First-principles data

bare RuAl(110), O atom (bonded to C and Ti, and to Ru of the surface) of intact adsorbed Ti(OMe)4, coverage 1.00 per nm² / r2SCAN ΔSCF on r2SCAN+rVV10 geometries (remark: not checked against measurements) / core-level O 1s binding-energy shift (relative to O bonded to C and Ti in gaseous Ti(OMe)4, after adding the adsorbate-free surface's work function) -1.04 eV / initial-state part of the O 1s shift (relative to O bonded to C and Ti in gaseous Ti(OMe)4, after adding the adsorbate-free surface's work function) 1.39 eV / final-state (screening) part of the O 1s shift (relative to O bonded to C and Ti in gaseous Ti(OMe)4, after adding the adsorbate-free surface's work function) -2.43 eV
amorphous ZrO2 on amorphous Al2O3, O atom (bonded to 2 Al at 1.84 to 1.92 Å and 1 Zr at 2.10 Å; 2.2 Å from the defect's centre; 0.4 Å into the amorphous Al2O3 from the interface) at an O vacancy (charge +2; 0.6 Å into the amorphous ZrO2 from the interface) in a stack / HSE06 ΔSCF (remark: atoms' shifts narrowly missed their lab check; one small model of the interface; includes a wider rearrangement of the stack) / defect-induced shift in the O 1s binding energy of the same atom 1.26 eV
amorphous In-Ga-Zn-O (In:Ga:Zn = 2:1:1), O atom (neighbours Ga at 1.89 Å (which has 3 O), Zn at 1.98 Å (4 O), In at 2.09 Å (5 O); 2.6 Å from the defect) at an O vacancy (charge 0; the missing O was bonded to 2 In and 1 Ga; nearest metals Ga at 1.6 Å, In at 1.7 Å, In at 2.2 Å, Zn at 3.8 Å and In at 3.9 Å) / r2SCAN ΔSCF (remark: not checked against measurements; a learned potential made the glass) / O 1s binding energy relative to the average for oxygen in the defect-free film 0.05 eV
InGaZnO4 (amorphous), O atom (of a hydroxyl; neighbours In at 2.13 Å (which has 5 O), In at 2.19 Å (6 O); H at 0.979 Å; 0.98 Å from the defect) at interstitial H (charge +1; as a hydroxyl; nearest metals Zn at 2.3 Å, In at 2.5 Å, In at 2.6 Å, Ga at 2.8 Å and Zn at 3.0 Å) / HSE06 ΔSCF on r2SCAN geometries (remark: a learned potential made the glass; without the cell's charged background, about 0.2 eV higher per unit of positive charge) / O 1s binding energy relative to the average for oxygen in the defect-free film 0.97 eV
0.25 ML O(hcp)/Ru(0001)-(2×2), O atom (in O2; bonded to O, and to 2 Ru of the surface) of reacted O3 (split into O (on Ru) and O2 (on Ru)), areal coverage of 0.99 per square nanometer / r2SCAN ΔSCF on r2SCAN+rVV10 geometries (remark: not checked against measurements; other products may be lower) / core-level O 1s binding-energy shift (relative to O bonded to 2 O in gaseous O3, after adding the adsorbate-free surface's work function) -10.91 eV / initial-state part of the O 1s shift (relative to O bonded to 2 O in gaseous O3, after adding the adsorbate-free surface's work function) -5.29 eV / final-state (screening) part of the O 1s shift (relative to O bonded to 2 O in gaseous O3, after adding the adsorbate-free surface's work function) -5.62 eV
metal-insulator-metal stack of monoclinic (010) HfO2 with (001) TiN electrodes, O atom (bonded to 3 Hf at 2.10 to 2.21 Å and 1 Ti at 2.23 Å; 2.1 Å into the monoclinic HfO2(010) from the electrode's outer plane) in a stack / PBEsol ΔSCF on r2SCAN geometries (remark: atoms' shifts narrowly missed their lab check; one small model of the interface; the stack has a lower, rebuilt form; the shift's zero is unsure by a few tenths of an eV) / O 1s core-electron binding energy shift (ΔCEBE), zeroed at the mean 3 to 5.5 Å from the metal in the monoclinic HfO2(010) layer 0.23 eV / initial-state contribution to the O 1s core-level shift relative to the mean line position 3 to 5.5 Å from the metal in monoclinic HfO2(010) 0.44 eV / O 1s final-state shift in BE vs. the average 3–5.5 Å from the metal in m-HfO2(010) -0.21 eV
Si(001) with an overlayer of SiO2 (model 3), O atom (bonded to 2 Si at 1.62 to 1.68 Å with an angle of 118°; 3.7 Å from the defect's centre; 0.5 Å into the Si from the interface) at a Si dangling bond (backed by three Si, a centre of the Pb family) with added F (charge 0; 0.5 Å into the Si from the interface) in a stack / PBEsol ΔSCF on HSE06 geometries (remark: atoms' shifts narrowly missed their lab check; one small model of the interface) / defect-induced shift in the O 1s binding energy of the same atom -0.04 eV / initial-state component of the O 1s CLS vs. the same atom in the defect-free cell -0.04 eV / screening part of the defect-induced O 1s core-level shift (same atom, with vs. without the defect) 0.00 eV
amorphous In-Ga oxide (In:Ga = 2:1), O atom (of a hydroxyl; neighbours In at 2.19 Å (which has 6 O), In at 2.23 Å (6 O), In at 2.40 Å (5 O); H at 0.980 Å; 0.98 Å from the defect) at interstitial H (charge +1; as a hydroxyl; nearest metals In at 2.6 Å, In at 2.6 Å, In at 2.9 Å, In at 3.2 Å and Ga at 3.4 Å) / LAK ΔSCF on r2SCAN geometries (remark: a learned potential made the glass; without the cell's charged background, about 0.2 eV higher per unit of positive charge) / O 1s binding energy relative to the average for oxygen in the defect-free film 1.81 eV
non-crystalline In-Zn oxide of metal composition In:Zn = 1:1, O atom (of a hydroxyl; neighbours Zn at 2.02 Å (which has 4 O), In at 2.21 Å (6 O), Zn at 2.27 Å (5 O); H at 0.990 Å; 0.99 Å from the defect) at interstitial H (charge +1; as a hydroxyl; nearest metals Zn at 2.4 Å, In at 2.5 Å, Zn at 2.6 Å, In at 2.6 Å and In at 2.7 Å) / r2SCAN ΔSCF (remark: a learned potential made the glass; without the cell's charged background, about 0.2 eV higher per unit of positive charge) / O 1s binding energy relative to the average for oxygen in the defect-free film 1.19 eV
amorphous In-Ga-Zn-O (In:Ga:Zn = 2:1:3), O atom (of a hydroxyl; neighbours Zn at 2.01 Å (which has 4 O), Zn at 2.12 Å (4 O), In at 2.34 Å (5 O); H at 0.972 Å; 0.97 Å from the defect) at interstitial H (charge -1; as a hydroxyl; nearest metals Zn at 2.4 Å, Zn at 2.6 Å, In at 2.7 Å, In at 2.7 Å and Zn at 2.8 Å) / r2SCAN ΔSCF (remark: a learned potential made the glass; it may ionize in a larger cell; metals trap two of the electrons, and in HSE06 such forms are almost never as stable as charge +1; includes a lasting rearrangement of the glass; without the cell's charged background, about 0.2 eV higher per unit of positive charge) / O 1s binding energy relative to the average for oxygen in the defect-free film 1.37 eV
hexagonal La2O3 (P-3m1), Zr on La's site, charge +1, atom: O with 1 Zr at 2.24 Å, 4 La at 2.60 to 2.79 Å and 2 O at 2.76 to 2.81 Å, 2.2 Å from the defect / HSE06 ΔSCF on r2SCAN geometries (remark: such values missed their lab check) / O 1s XPS chemical shift vs. the equivalent site in the defect-free crystal 0.31 eV / O 1s core-level shift with respect to the site-averaged pristine bulk value 0.05 eV
SiO2 on Si0.75Ge0.25(110) strained to Si, O atom (bonded to 3 Si at 1.77 to 1.81 Å; 1.8 Å from the defect's centre; 3.7 Å into the amorphous SiO2 from the interface) at a Si dangling bond (backed by three O) (charge +1; 4.0 Å into the amorphous SiO2 from the interface) in a stack / HSE06 ΔSCF (remark: atoms' shifts narrowly missed their lab check; one small model of the interface; atoms move off their sites) / defect-induced shift in the O 1s binding energy of the same atom 2.84 eV
amorphous SiO2 on β-Ga2O3(010), O atom (bonded to 2 Si at 1.59 to 1.61 Å with an angle of 156°; 1.6 Å into the amorphous SiO2 from the interface) in a stack / PBEsol ΔSCF on HSE06 geometries (remark: atoms' shifts narrowly missed their lab check; one small model of the interface; includes this model's interface dipole) / ΔBE of O 1s (reference: mean line inside β-Ga2O3) 1.21 eV / initial-state part of the O 1s shift (relative to the mean line inside the β-Ga2O3) -0.15 eV / final-state (screening) part of the O 1s shift (relative to the mean line inside the β-Ga2O3) 1.36 eV
non-crystalline In-Zn oxide of metal composition In:Zn = 1:2, O atom (neighbours Zn at 2.04 Å (which has 4 O), Zn at 2.08 Å (4 O), In at 2.19 Å (4 O), In at 2.20 Å (6 O); 2.49 Å from the defect) at an O vacancy (charge +2; the missing O was bonded to 4 In; nearest metals In at 2.4 Å, In at 2.4 Å, In at 2.5 Å, In at 2.7 Å and Zn at 3.0 Å) / HSE06 ΔSCF on r2SCAN geometries (remark: not checked against measurements; a learned potential made the glass; the structure isn't a minimum in HSE06; without the cell's charged background, about 0.2 eV higher per unit of positive charge) / O 1s binding energy relative to the average for oxygen in the defect-free film 0.26 eV
Mo(110), with half a layer of O in threefold hollows (2×1), O atom (in C2H5O; bonded to C, and to 3 Mo of the surface) of reacted SiMe3(OEt) (split into C3H9Si (on O) and C2H5O (on Mo)), coverage 0.89 per nm² / r2SCAN ΔSCF on r2SCAN+rVV10 geometries (remark: not checked against measurements; other products may be lower) / core-level O 1s binding-energy shift (relative to O bonded to C and Si in gaseous SiMe3(OEt), after adding the adsorbate-free surface's work function) -0.32 eV / initial-state part of the O 1s shift (relative to O bonded to C and Si in gaseous SiMe3(OEt), after adding the adsorbate-free surface's work function) 3.03 eV / final-state (screening) part of the O 1s shift (relative to O bonded to C and Si in gaseous SiMe3(OEt), after adding the adsorbate-free surface's work function) -3.35 eV
amorphous In-Ga-Zn-O (In:Ga:Zn = 1:3:2), O atom (neighbours Ga at 1.87 Å (which has 4 O), Ga at 1.89 Å (4 O), Zn at 2.10 Å (4 O); 2.52 Å from the defect) at an O vacancy holding one H (charge -1; as H on metal; the missing O was bonded to 2 Ga and 1 Zn; nearest metals Zn at 1.2 Å, Ga at 1.8 Å, Ga at 2.2 Å, Zn at 3.1 Å and Zn at 3.6 Å) / HSE06 ΔSCF on r2SCAN geometries (remark: not checked against measurements; a learned potential made the glass; metals trap two of the electrons, and in HSE06 such forms are almost never as stable as charge +1; includes a lasting rearrangement of the glass; without the cell's charged background, about 0.2 eV higher per unit of positive charge) / O 1s binding energy relative to the average for oxygen in the defect-free film 0.20 eV
(0001) GaN capped with Al2O3, O atom (bonded to 2 Al at 1.72 Å with an angle of 119°; 4.8 Å into the amorphous Al2O3 from the interface at the Ga face (0001) of GaN) in a stack / r2SCAN ΔSCF on HSE06 geometries (remark: atoms' shifts narrowly missed their lab check; one small model of the interface; the glass has partly ordered) / O 1s XPS peak shift towards higher binding energy from the average position inside the amorphous Al2O3 -0.86 eV
4H-SiC (P63mc), O on C's site next to interstitial O, 4H polytype, charge +2, on the C site with 4 Si at 1.88 to 1.90 Å, atom: O with 3 Si at 1.80 to 1.83 Å and 1 O at 2.24 Å, part of the defect / PBEsol ΔSCF on r2SCAN geometries (remark: such values missed their lab check) / O 1s core-level binding energy shift relative to substitutional O on the C site in charge state +2 -0.13 eV
p(2×2)-O/Ir(111) (0.25 ML, fcc hollow), O atom (in C6H5CoO; bonded to C, and to Ir of the surface) of reacted CoCp(CO)2 (split into C6H5CoO (on Ir) and CO (on Ir)), areal coverage of 0.98 per square nanometer / RPBE ΔSCF on r2SCAN+rVV10 geometries (remark: not checked against measurements; other products may be lower) / core-level O 1s binding-energy shift (relative to O bonded to C in gaseous CoCp(CO)2, after adding the adsorbate-free surface's work function) -2.35 eV
amorphous In-Ga-Zn-O (In:Ga:Zn = 4:2:3), O atom (neighbours Zn at 1.88 Å (which has 4 O), Zn at 1.90 Å (4 O), Zn at 1.95 Å (4 O); 2.34 Å from the defect) at interstitial H (charge -1; as H on metal; nearest metals Ga at 1.6 Å, Zn at 2.0 Å, In at 2.7 Å, Zn at 3.0 Å and Zn at 3.3 Å) / LAK ΔSCF on r2SCAN geometries (remark: not checked against measurements; a learned potential made the glass; usually not the lowest form at this charge; without the cell's charged background, about 0.2 eV higher per unit of positive charge) / O 1s binding energy relative to the average for oxygen in the defect-free film -0.20 eV
Ga2O3 (amorphous), O atom (of a hydroxyl; neighbours Ga at 2.01 Å (which has 5 O), Ga at 2.07 Å (5 O); H at 0.974 Å; 0.97 Å from the defect) at interstitial H (charge +1; as a hydroxyl; nearest metals Ga at 2.5 Å, Ga at 2.6 Å, Ga at 2.6 Å, Ga at 3.2 Å and Ga at 3.3 Å) / LAK ΔSCF on r2SCAN geometries (remark: a learned potential made the glass; without the cell's charged background, about 0.2 eV higher per unit of positive charge) / O 1s binding energy relative to the average for oxygen in the defect-free film 1.30 eV
low quartz (SiO2), oxygen monovacancy, charge 0, atom: O with 2 Si at 1.61 Å, 3.5 Å from the defect / HSE06 ΔSCF on r2SCAN geometries (remark: such values missed their lab check) / ΔBE(O 1s) vs. defect-free bulk -0.09 eV
amorphous InGaZnO4 capped with amorphous Al2O3, O atom (bonded to 3 Al at 1.81 to 1.88 Å; 0.6 Å into the amorphous Al2O3 from the interface) in a stack / HSE06 ΔSCF (remark: atoms' shifts narrowly missed their lab check; one small model of the interface; the band offset between the layers probably has the wrong sign) / O 1s XPS peak shift towards higher binding energy from the average position inside the amorphous InGaZnO4 0.21 eV
amorphous Al2O3 between TaN(001) electrodes with 4.8 more O per nm², O atom (bonded to 2 Al at 1.72 to 1.74 Å with an angle of 123°; 4.3 Å into the amorphous Al2O3 from the electrode's outer plane) in a stack / LAK ΔSCF on r2SCAN geometries (remark: atoms' shifts narrowly missed their lab check; one small model of the interface; the stack has a lower, rebuilt form; the shift's zero is unsure by a few tenths of an eV) / oxygen 1s binding energy minus its average over the amorphous Al2O3 region 3 to 5.5 Å away from the metal -1.26 eV